Computed values

Formula	Theory	Remark	Result
ALD surface step Ti(C2H5)Cl3* + H* → TiCl3* + C2H6* on the Al-terminated γ-TiAl(110) slab	rev-vdW-DF2	a much lower path may exist	Ti-C bond length in the transition state (breaking bond) 2.31 Å; transition-state C–H distance for the bond being formed 1.64 Å; absolute value of the transition-state imaginary frequency, frozen slab 607 cm⁻¹; Bader charge on the adsorbate in the transition state (net) -1.67 e; ZPVE correction to the forward barrier height -0.04 eV
formation of TiCl* and CH3* from Ti(CH3)Cl* on (021)-oriented C49-TiSi2 with silicon termination (axis convention a < c < b)	rev-vdW-DF2	the barrier may be too low, as DFT didn't follow the whole path	Ti-C bond length in the transition state (breaking bond) 3.12 Å; absolute value of the transition-state imaginary frequency, frozen slab 45 cm⁻¹; Bader charge on the adsorbate in the transition state (net) 0.02 e; ZPVE correction to the forward barrier height 0.00 eV